DFT results

| Formula | Case | Functional | Remark | Result |
|---|---|---|---|---|
| elementary step SiI<sub>4</sub>* → SiI<sub>3</sub>* + I* at the Ni/Si-terminated (111) surface of NiSi | - | r2SCAN+rVV10//rev-vdW-DF2 | the same calculation in rev-vdW-DF2 missed its lab check; the saddle is mainly another motion than the bond's breaking | forward barrier E<sub>a</sub>,fwd, referenced to the adsorbed reactant 0.07 eV; transition-state energy relative to the gas-phase reactant -0.78 eV |
| In-Ga-Zn oxide (amorphous, 1:3:2 metal atomic ratio) | In atom (bonded to 5 O; 2.97 Å from the defect) at interstitial H (charge -1; as a hydroxyl; nearest metals Zn at 2.5 Å, In at 2.7 Å, Ga at 2.8 Å, In at 2.8 Å and In at 3.0 Å) | r²SCAN | such values missed their lab check, which had only other elements; a learned potential made the glass; metals trap two of the electrons, and in HSE06 such forms are almost never as stable as charge +1; includes a lasting rearrangement of the glass | quadrupole coupling constant C_Q of ¹¹⁵In 256 MHz; quadrupole asymmetry parameter η 0.50 |